Within GFN1-xTB (tight binding), Si2GeSn (space group Fmm2) (at 3 GPa) is found to have a volume of 25 Å³ per atom.